First-principles data

compound, symmetry, case, theory, remark, result
amorphous Al2O3 between Mo(110) electrodes with 6.2 more O per nm², -, O atom (bonded to 3 Al at 1.74 to 1.92 Å; 3.1 Å from the defect's centre; 3.5 Å into the amorphous Al2O3 from the electrode's outer plane) at interstitial N (1.3 Å outside the electrode's outer plane) in a stack, PBEsol ΔSCF on r²SCAN geometries, "atoms' shifts narrowly missed their lab check; one small model of the interface; the stack has a lower, rebuilt form; includes a wider rearrangement of the stack; the shift's zero is unsure by a few tenths of an eV", "ΔE_B(O 1s) relative to the mean E_B 3 to 5.5 Å from the metal in amorphous Al2O3 without the defect -0.30 eV; O 1s binding-energy shift excluding final-state screening, referenced to the average 3 to 5.5 Å from the metal in amorphous Al2O3 without the defect -0.35 eV; total minus initial-state O 1s binding-energy shift, both referenced to the average 3–5.5 Å from the metal in amorphous Al2O3 without the defect 0.05 eV"
bare Cu(111), -, "reaction [C4H9S]* + HfCp(NMe2)3 → NMe2* + [C4H9S]Hf(C5H5)(NMe2)2 (HfCp(NMe2)3 = (cyclopentadienyl)tris(dimethylamido)hafnium) at a full inhibitor layer of butanethiol (bound by BuSH → C4H9S* + ½ H2; 6.1 per nm²), 1.48 nm² cell", r²SCAN+rVV10, "not checked against measurements; a structure isn't fully relaxed; a surface atom is drawn up, over an unknown barrier; an inhibitor lifts off the surface, over an unknown barrier; from a constrained structure, not a true saddle", "E_TS − E(separated reactants) 3.29 eV; E_TS − E_IS, with the adsorbed state as initial state (IS) 3.77 eV"
wurtzite Al0.75Sc0.25N with Ga on 16.7% of the cation sites, -, "(0001) film at +3% biaxial strain, one quasi-random Al28Sc12Ga8N48 cell, single domain", LDA, not checked against measurements, "piezoelectric tensor component e33 3.23 C/m²; piezoelectric tensor component e31 -0.64 C/m²; piezoelectric tensor component e15 -0.13 C/m²; effective piezoelectric stress coefficient e31,f of a clamped film -2.96 C/m²"
amorphous HfO2 surface at a coverage of 6.7 OH per nm², -, "surface O atom (bonded to 2 Hf; accepting an H bond from N; 1.4 Å below the adsorbate-free surface's top heavy atom) beside reacted Sn(NMe2)4 (turned into C8H25N4Sn (with H from the slab, on Hf and O)), surface coverage 0.84 nm⁻²", HSE06 ΔSCF on r²SCAN+rVV10 geometries, "its lab check passed, but had no case like this; one small patch, and a learned potential made the glass; other products may be lower", O 1s core-electron binding energy (CEBE) from the adsorbate-free substrate's vacuum level on a scale anchored to one measured line 534.18 eV; O 1s binding energy shift relative to the substrate peak -0.17 eV
amorphous InGaZnO4, -, "O atom (bonded to 2 In and 2 Zn; 2.60 Å from the defect) at an O vacancy holding one H (charge -1; as H on metal; the missing O was bonded to 3 In and 1 Zn; nearest metals Zn at 1.6 Å, In at 2.0 Å, In at 2.3 Å, In at 2.5 Å and Ga at 3.6 Å)", r²SCAN, "such values missed their lab check; a learned potential made the glass; metals trap two of the electrons, and in HSE06 such forms are almost never as stable as charge +1", electric quadrupole coupling constant C_Q of the O-17 nucleus -2.20 MHz; η_Q 0.82
"rearranged form of fluorinated wurtzite ZnO(10-10), with F, after replacing 3.0 O per nm² by 2 F each", -, "reaction O(surface) + 2 HF(g) → 2 F(surface) + H2O(g), 1.34 nm² cell", rev-vdW-DF2//r²SCAN+rVV10, "not checked against measurements; a rebuilt layer, which a real surface needn't reach", "mean energy of reaction for building up this coverage from zero -1.18 eV; coverage-averaged reaction energy, 2.2 nm⁻² → this coverage -1.14 eV"
"amorphous multicomponent oxide with In, Ga and Zn cations in a mole ratio of 5:1:3", -, "Zn atom (bonded to 4 O at 1.96 to 2.07 Å), defect-free, melt-quenched sample 3", r²SCAN, such values missed their lab check; a learned potential made the glass, ⁶⁷Zn quadrupole coupling constant (C_Q) 11.5 MHz; η_Q 0.84
monoclinic Ba2Mg3Si4, C2/m, "r²SCAN geometry, b < a < c setting", PBEsol, -, "ρλ product (constant mean free path, from the direction-averaged conductivity) 58.5 ×10⁻¹⁶ Ω m²"
gas-phase reaction BCl3 + H2O2 → BCl2OOH + HCl, -, -, transition-state theory with Eckart tunneling on PW6B95-D3(BJ)//ωB97X-D3(BJ), the same calculation in ωB97M-V missed its lab check on rates, log10(k_∞/cm³ molecule⁻¹ s⁻¹) at 100 °C -21.1; log10(k_∞/cm³ molecule⁻¹ s⁻¹) at 200 °C -19.6; log10(k_∞/cm³ molecule⁻¹ s⁻¹) at 300 °C -18.6; log10(k_∞/cm³ molecule⁻¹ s⁻¹) at 400 °C -17.8
N occupying the oxygen site in amorphous 1:3:2 In-Ga-Zn oxide, -, "on a threefold-coordinated O site with Ga neighbors at 1.87, 1.87 and 1.88 Å in the pristine host", DD-PBE0, "a learned potential made the glass; not checked against measurements, and a related check on crystals missed; a single hole may be bound too weakly; one site in one model", effective correlation energy U_eff 0.84 eV
anatase TiO2 with 2 Sc for Ti and 2 Sb for Ti in 8 formula units, -, "lowest arrangement found, stress-free, space group P2221, the ideal anatase cell's axes a ≤ b, single domain at 0 K and fixed strain", PBEsol, the same calculation in r2SCAN+rVV10 missed its lab check, b-axis large-signal dielectric constant κ for a ±1 MV/cm field swing 20.8; induced dipole moment per unit volume along b in a 1 MV/cm field 1.75 μC/cm2; dielectric energy density at an applied field of 1 MV/cm in the b direction 0.87 J/cm³
fluorite-type CoSi2, -, "Al–vacancy pair moving on the Co sublattice, path: the lowest for long-range travel", r²SCAN, a rival form or path lies close; not checked against measurements, "volume of migration, defined as +∂E_m/∂p 4.8 Å^3; rate of change of the diffusion barrier with equibiaxial tensile strain in the (001) plane, lowest value over orientations -129 meV/%; highest slope of migration energy vs. tensile biaxial strain in the (001) plane among hop orientations 18 meV/%; lowest (signed) strain coefficient of the migration energy among orientations, under uniaxial tension along [100] -56 meV/%; max. dE_m/dε over orientations (uniaxial stress ∥ [100], tensile ε > 0) 36 meV/%"
bare cobalt(0001), -, "MoO2Br2 adsorbed, 0.84 nm² of surface per supercell", r²SCAN+rVV10, the adsorbed molecule has a nearly broken bond, Δμ per cell on adsorption (positive for positive end outward) 0.05 e Å; work function change ΔΦ on adsorption -0.11 eV; ZPE correction to the adsorption energy -0.01 eV; harmonic adsorption entropy at 250 °C and 1 bar -182 J/(mol K)
clean (0001) surface of ruthenium, -, "N atom (in C6H18HfN3; bonded to 2 C and Hf) of the adsorbed product of the step Hf(NMe2)4 → Hf(NMe2)3* + NMe2*, surface coverage 0.99 nm⁻²", PBEsol ΔSCF on r²SCAN+rVV10 geometries, "its lab check passed, but had no case like this; the product may have lower forms; the hole is probably overscreened in this small cell", "N 1s BE (vs. E_F, one-point calibration to experiment) 398.15 eV"
2H-AlN, -, "O_{N}–V_{Al} complex, charge 0, spin 1, about Cs symmetry, nucleus: Al with 4 N at 1.82 to 1.92 Å, 3.14 Å from the atom with the most spin, mean of 2 alike", DD-PBE0 on HSE06 geometries, the isotropic part lacks core polarization, ²⁷Al isotropic hyperfine coupling constant -4.67 MHz; ²⁷Al dipolar hyperfine coupling b (A_∥ = a_iso + 2b) -0.24 MHz
reactant adduct in the vapor-phase ligand-exchange step NbF5 + SiH2Cl2 → NbHF4 + SiHCl2F, -, singlet spin state, ωB97M-V//ωB97X-D3(BJ), not checked against measurements, ΔH(298 K) relative to separated reactants -25.3 kJ mol⁻¹